{"compound": "(211) TmRuZn surface", "space_group": "Imma", "method": "r²SCAN", "work function [eV]": 3.66}
{"compound": "(001) HfSi surface", "space_group": "Cmcm", "method": "r²SCAN", "work function [eV]": 3.66}
{"compound": "(110) Sc3MgIn surface", "space_group": "I4mm", "method": "r2SCAN+rVV10", "work function [eV]": 3.85}
{"compound": "(201) MnNbSe5 surface", "space_group": "P2_1/m", "method": "r2SCAN+rVV10", "work function [eV]": 4.88}
{"compound": "(110) HfPdCuIn surface", "space_group": "F-43m", "method": "r²SCAN", "work function [eV]": 4.27}
{"compound": "(150) FeSiB surface", "space_group": "Cmcm", "method": "r²SCAN", "work function [eV]": 4.72}
{"compound": "(100) Ru7IrO16 surface", "space_group": "Immm", "method": "r²SCAN", "work function [eV]": 5.66}
{"compound": "Y4Ga2O", "space_group": "I4/mmm", "system": "(001) surface", "method": "r2SCAN+rVV10", "work function [eV]": 3.09}